Simulation summary

With DFT (r2SCAN), we obtain for N at the O position paired with a vacant In site (N_O–Va_In) in bixbyite indium(III) oxide (Ia-3) (charge 0, C1 symmetry) a bond length N-O (at the defect) of 1.246 Å and a net spin moment of 2 μB.